CaCr2Se4 (space group P2/m), neutral Se vacancy (3-fold site), 28-atom cell by PBEsol => total spin moment ms of the cell 24 Bohr magnetons, highest spin moment of any atom 2.979 Bohr magnetons
anti-CdI2-type OTi₂, Gd on the Ti site, 1 out of 18 by HSE06 => total spin moment ms of the cell 6.94 Bohr magnetons, highest spin moment of any atom 6.927 Bohr magnetons